DFT results

harmonic transition-state theory on r2SCAN+rVV10//rev-vdW-DF2 predicts that the reaction CuCl* → Cu* + Cl* on Al-terminated θ-CuAl2(001) precovered with 6.8 CH3 per nm² (1.46 nm² cell) (remark: the same calculation in rev-vdW-DF2 missed its lab check on clean surfaces' barriers; the surface itself rearranges; the layer rearranges into a higher form than its reference, and a lower one may exist; an adsorbed atom has sunk below the surface; the saddle has no imaginary mode on a rigid slab) has a base-10 logarithm of the per-site reverse rate constant in s⁻¹ at 300 °C and unit coverages of 3.8.
harmonic transition-state theory on rev-vdW-DF2 gives the reaction NH3* + F* → NH2* + HF* on Si-terminated CoSi2(111) (remark: this method missed its lab check on barriers) a base-10 logarithm of the per-site reverse rate constant in s⁻¹ at 300 °C and unit coverages of 9.2.
harmonic transition-state theory on optB88-vdW//rev-vdW-DF2 predicts that the elementary step SiI2N(CH3)2* + * → SiIN(CH3)2* + I* on TaSi2(10-12) with Si termination (remark: the same calculation in rev-vdW-DF2 missed its lab check on barriers; the surface itself rearranges) has a base-10 logarithm of the per-site reverse rate constant in s⁻¹ at 300 °C and unit coverages of 4.5.
harmonic transition-state theory on rev-vdW-DF2 predicts that the elementary step CHCHCHC(ads) → CHCHCH(ads) + C(ads) on tetragonal MoSi2(112) with Si termination (remark: this method missed its lab check on barriers; the surface itself rearranges) has a base-10 logarithm of the per-site reverse rate constant in s⁻¹ at 300 °C and unit coverages of 6.2.
harmonic transition-state theory on r2SCAN+rVV10//rev-vdW-DF2 gives the surface reaction Mo(NH2)F4(ads) → Mo(NH)F4(ads) + H(ads) on the Mo/N-terminated (001) plane of β-Mo2N (remark: the same calculation in rev-vdW-DF2 missed its lab check on barriers) a base-10 logarithm of the per-site reverse rate constant in s⁻¹ at 300 °C and unit coverages of 1.2.
harmonic transition-state theory on r2SCAN+rVV10//rev-vdW-DF2 predicts that the reaction SiN(CH3)2* + H* → HN(CH3)2* + Si* on Si-terminated C54-TiSi2(111) (remark: the same calculation in rev-vdW-DF2 missed its lab check on barriers; the surface itself rearranges; the saddle is only one stage's, and another may be higher; DFT didn't follow the whole path) has a base-10 logarithm of the per-site reverse rate constant in s⁻¹ at 300 °C and unit coverages of 4.5.
harmonic transition-state theory on r2SCAN+rVV10//rev-vdW-DF2 predicts that the dissociation of adsorbed BI3 into adsorbed BI2 and I on B-precovered Mo(110) (23.2 B atoms per nm²) (supercell area of 1.12 nm²) (remark: the same calculation in rev-vdW-DF2 missed its lab check on clean surfaces' barriers) has a base-10 logarithm of the per-site reverse rate constant in s⁻¹ at 300 °C and unit coverages of 5.6 and a log10 of the reaction probability per incident gas molecule at 300 °C of 0.0.
harmonic transition-state theory on rev-vdW-DF2 gives Al(CH3)3* + RuOF4* → Al(CH3)3F* + RuOF3* on Ru(0001) (remark: this method missed its lab check on barriers; a bond is so stretched that an adsorbate may be little more than its pieces; a pose with a barely broken bond is lower; only an estimate, as no saddle converged) a base-10 logarithm of the per-site reverse rate constant in s⁻¹ at 300 °C and unit coverages of -3.8.
harmonic transition-state theory on r2SCAN+rVV10//rev-vdW-DF2 gives the reaction W(CH2)* → W* + CH2* on Si-terminated tetragonal WSi2(112) (remark: the same calculation in rev-vdW-DF2 missed its lab check on barriers; the surface itself rearranges) a base-10 logarithm of the per-site reverse rate constant in s⁻¹ at 300 °C and unit coverages of 4.6.
harmonic transition-state theory on RPBE//rev-vdW-DF2 predicts that the reaction WBr5* + Al* → WBr4* + AlBr* on the W(110) surface (remark: the saddle has no imaginary mode on a rigid slab; close to its periodic image, so may depend on the cell's size; further bonds break past the saddle) has a base-10 logarithm of the per-site reverse rate constant in s⁻¹ at 300 °C and unit coverages of 3.2.
harmonic transition-state theory on r2SCAN+rVV10//rev-vdW-DF2 predicts that the reaction Co(CH2CHCH2)(CO)* → Co(CO)* + CH2CHCH2* on Al/Co-terminated CoAl(110) (remark: the same calculation in rev-vdW-DF2 missed its lab check on barriers; the energy of spin polarization is rev-vdW-DF2's; a structure isn't fully relaxed; may be too high, as its change with spin is borrowed; the slab's lower magnetic state isn't used) has a base-10 logarithm of the per-site reverse rate constant in s⁻¹ at 300 °C and unit coverages of 6.6.
harmonic transition-state theory on r2SCAN+rVV10//rev-vdW-DF2 gives the reaction of adsorbed Ta(NH)I3 with adsorbed H to form adsorbed Ta(NH)I2 and HI on the N-terminated (10-11) surface of ε-TaN (remark: the same calculation in rev-vdW-DF2 missed its lab check on barriers; probably too high; only an estimate, as no saddle converged; a reactant or product has no intact minimum) a base-10 logarithm of the per-site reverse rate constant in s⁻¹ at 300 °C and unit coverages of -5.6.
harmonic transition-state theory on RPBE//rev-vdW-DF2 predicts that the surface reaction Ti(CH3C(CH2)CH3)F3(ads) → TiF3(ads) + CH3C(CH2)CH3(ads) on Al-terminated γ-TiAl(110) (remark: may include the slab's own magnetism) has a base-10 logarithm of the per-site reverse rate constant in s⁻¹ at 300 °C and unit coverages of 3.0.
harmonic transition-state theory on optB88-vdW//rev-vdW-DF2 predicts that SiN(ads) → N(ads) + Si(ads) on NiSi(111) (Ni/Si termination) (remark: the same calculation in rev-vdW-DF2 missed its lab check on barriers; a lower minimum than the products' lies just after the saddle) has a base-10 logarithm of the per-site reverse rate constant in s⁻¹ at 300 °C and unit coverages of 2.9.
harmonic transition-state theory on rev-vdW-DF2 gives the reaction IrCp(CO)2* + H* → Ir(CO)2* + CpH* on Ir(211) (remark: this method missed its lab check on barriers; the saddle is only one stage's, and another may be higher; DFT didn't follow the whole path) a base-10 logarithm of the per-site reverse rate constant in s⁻¹ at 300 °C and unit coverages of 0.3.
harmonic transition-state theory on rev-vdW-DF2 predicts that the TaCl5* + AlI2* → TaCl4* + AlClI2* step on the (110) surface of Al3Ta with Al termination (remark: this method missed its lab check on barriers; the program warned about an electronic state) has a base-10 logarithm of the per-site reverse rate constant in s⁻¹ at 300 °C and unit coverages of -0.4.
harmonic transition-state theory on r2SCAN+rVV10//rev-vdW-DF2 gives the reaction Pt(CH3)(Cp)* → Pt(Cp)* + CH3* on Si-terminated PtSi(011) (axes b < a < c) (remark: the same calculation in rev-vdW-DF2 missed its lab check on barriers; the saddle is mainly another motion than the bond's breaking) a base-10 logarithm of the per-site reverse rate constant in s⁻¹ at 300 °C and unit coverages of -2.9.
harmonic transition-state theory on r2SCAN+rVV10//rev-vdW-DF2 predicts that ligand dissociation (Al(CH3CH(CH2)CH3)3Cl* → Al(CH3CH(CH2)CH3)2Cl* + CH3CH(CH2)CH3*) on the Al/Ir termination of IrAl(110) (remark: the same calculation in rev-vdW-DF2 missed its lab check on barriers; an adsorbate has partly split; the path may not begin at the reactant's pose; DFT didn't follow the whole path) has a base-10 logarithm of the per-site reverse rate constant in s⁻¹ at 300 °C and unit coverages of -2.1.
harmonic transition-state theory on r2SCAN+rVV10//rev-vdW-DF2 predicts that the surface reaction SiI3(ads) → SiI2(ads) + I(ads) on Co/Si-terminated CoSi(100) initially covered with 7.7 O adatoms per nm² (supercell area of 1.17 nm²) (remark: the same calculation in rev-vdW-DF2 missed its lab check on clean surfaces' barriers; the surface itself rearranges; the energy of spin polarization is rev-vdW-DF2's; the layer rearranges into a lower form than its reference; the layer rearranges into a higher form than its reference, and a lower one may exist; the layer has a lower arrangement that the search missed; the saddle has no imaginary mode on a rigid slab; the slab's lower magnetic state isn't used; may be too fast, as any rise to the separated fragments isn't counted) has a base-10 logarithm of the per-site reverse rate constant in s⁻¹ at 300 °C and unit coverages of 3.6.
harmonic transition-state theory on rev-vdW-DF2 gives Rh(cyclo[C(CH2)CHCHCHCH])(chd)* dissociation on Rh(211) (forming Rh(chd)* + cyclo[C(CH2)CHCHCHCH]*) (chd: 1,3-cyclohexadiene) (remark: this method missed its lab check on barriers; no saddle, as the path falls straight to the products) a base-10 logarithm of the per-site reverse rate constant in s⁻¹ at 300 °C and unit coverages of 5.2.
harmonic transition-state theory on RPBE//rev-vdW-DF2 gives the elementary step *TiBr → *Ti + *Br on the Al-terminated (110) surface of Al3Ti (remark: the saddle has no imaginary mode on a rigid slab; the program warned about an electronic state) a base-10 logarithm of the per-site reverse rate constant in s⁻¹ at 300 °C and unit coverages of 9.7.
harmonic transition-state theory on RPBE//rev-vdW-DF2 predicts that the reaction Mo((CH3)3CN)2(N(CH3)2)2* → Mo((CH3)3CN)2(CH3NCH2)(N(CH3)2)* + H* on Si-terminated Mo3Si(110) has a base-10 logarithm of the per-site reverse rate constant in s⁻¹ at 300 °C and unit coverages of 9.1 and a log10 of the reaction probability per incident gas molecule at 300 °C of -20.2.
harmonic transition-state theory on RPBE//rev-vdW-DF2 predicts that the Langmuir–Hinshelwood step RhCl3(a) + Al(a) → RhCl2(a) + AlCl(a) on the Al/Rh-terminated (110) face of RhAl (remark: no saddle was found on the path) has a base-10 logarithm of the per-site reverse rate constant in s⁻¹ at 300 °C and unit coverages of -5.8.
harmonic transition-state theory on r2SCAN+rVV10//rev-vdW-DF2 predicts that SiH3OC(CH3)(CHC(CH3)(O))* → acac* + SiH3* on the Si-terminated IrSi(011) surface (b < a < c) (acac: acetylacetonate) (remark: the same calculation in rev-vdW-DF2 missed its lab check on barriers; the path may rise further; it probably has a faster way to split; only an estimate, as no saddle converged; further bonds break past the saddle) has a base-10 logarithm of the per-site reverse rate constant in s⁻¹ at 300 °C and unit coverages of -7.2 and a log10 of the reaction probability per incident gas molecule at 300 °C of 0.0.
harmonic transition-state theory on optB88-vdW//rev-vdW-DF2 gives SiCl3N(C(CH3)(NCH3))(CH3)* → SiCl2N(C(CH3)(NCH3))(CH3)* + Cl* on the Ru/Si-terminated (110) surface of CsCl-type RuSi (remark: the same calculation in rev-vdW-DF2 missed its lab check on barriers) a base-10 logarithm of the per-site reverse rate constant in s⁻¹ at 300 °C and unit coverages of -6.0 and a log10 of the reaction probability per incident gas molecule at 300 °C of -7.1.
harmonic transition-state theory on rev-vdW-DF2 predicts that the surface reaction SiHI2_ads → SiI2_ads + H_ads on single-crystal Cu(111) (remark: this method missed its lab check on barriers; only an estimate, as no saddle converged; a reactant or product has no intact minimum) has a base-10 logarithm of the per-site reverse rate constant in s⁻¹ at 300 °C and unit coverages of 13.1.
harmonic transition-state theory on RPBE//rev-vdW-DF2 gives the elementary step NbF5* + * → NbF4* + F* on NbSi2(10-12) with Si termination a base-10 logarithm of the per-site reverse rate constant in s⁻¹ at 300 °C and unit coverages of 2.3 and a log10 of the reaction probability per incident gas molecule at 300 °C of -10.9.